Computed values

At the transition-state theory on r2SCAN+rVV10 level, the reaction Ru(dmbd)(CO)3 → Ru(dmbd)(CO)2* + CO (Ru(dmbd)(CO)3 = tricarbonyl(2,3-dimethylbutadiene)ruthenium) on SiOCH, modeled as methylated amorphous SiO2 with 2.8 Si-CH3 and 1.4 OH per nm² (1.45 nm² cell, gas at 10 Pa) (remark: not checked against measurements; one patch of a glass that a learned potential made; the slab may have a lower form) shows an Arrhenius desorption energy E_des of the gaseous product, T = 250 °C of 0.30 eV, a log10 of the product desorption prefactor in s⁻¹ (250 °C) of 15.4 and a log10 of the rate coefficient for desorption of the gaseous product in s⁻¹ at 250 °C of 12.5.